First-principles data

compound & symmetry & theory & result \\
\hline
CdRbBr3 & No. 62 & r2SCAN+rVV10 & m*_h,a 1.5 m_0; hole mass along the b-axis 2.1 m_0; c-axis hole effective mass 14 m_0 \\
C7H4O3S & No. 14 & r2SCAN+rVV10 & m_h* (13° from c) 1.3 m_0; effective mass of holes at 13° to the bc-plane normal 12 m_0 \\
NpPb2LiTe4 & No. 10 & r2SCAN+rVV10 & hole mass along the b-axis 0.20 m_0; effective mass of holes at 19° to the bc-plane normal 0.37 m_0; m_h* (19° from c) 2.9 m_0 \\
beta-Cu2P2O7 & C2/m & DFT (r2SCAN) & effective mass of holes at 4° to the a-axis 2.7 m_0; m_h at 4° to the (001) plane normal 19 m_0; hole mass along the b-axis 25 m_0 \\
LaGeF7 & No. 14 & DFT (r2SCAN) & hole mass along the b-axis 5.5 m_0 \\
MnK2Br2Cl2 & No. 71 & r2SCAN+U+rVV10 & hole mass along the b-axis 0.79 m_0; m*_h,a 1.5 m_0 \\
Ag4SeS & I41md & r2SCAN+rVV10 & hole effective mass m_h* in the (001) plane 0.89 m_0; c-axis hole effective mass 1.3 m_0 \\
LiTlY2S4 & Cmcm & DFT (r2SCAN) & m*_h,a 0.51 m_0; hole mass along the b-axis 0.87 m_0; c-axis hole effective mass 2.0 m_0 \\